- clean (0001) surface of ruthenium, reaction Hf(NMe2)4 → C8H23HfN4* + H* (by C-H scission; Hf(NMe2)4 = tetrakis(dimethylamido)hafnium) at a full inhibitor layer of benzenethiol (bound by PhSH → C6H5S* + ½ H2; 1.9 per nm²), simulation cell cross-section 1.57 nm²: r2SCAN+rVV10 (remark: not checked against measurements; the inhibitors move aside, over an unknown barrier) transition-state energy (relative to the separated reactants) -0.14 eV, activation barrier (from the adsorbed state) 0.76 eV, shift of the transition-state energy by the inhibitor (inhibited less uninhibited surface, each at its best site) 3.43 eV, reaction energy (from the separated reactants to the adsorbed products) -0.44 eV